Computed values

When C$_{6}$N$_{16}$ (triazidoheptazine) (P6$_{3}$/m) is calculated with r²SCAN+rVV10 (remark: no self-trapped carrier was found), the E$_{ST}$ (hole) is 0.00 eV.